DFT results

BiMgRb [P4/nmm], V_{Mg}[0] center, 24-atom cell, from the pure elements | BLYP (remark: doubtful: it includes the strain energy of another functional's geometry) | formation energy: 1.72 eV
Ag2CdGeTe4 [I-4], neutral Ge-on-Cd antisite, 32-atom cell, from the pure elements | DFT (LDA) (remark: doubtful: it includes the strain energy of another functional's geometry) | formation energy: 1.44 eV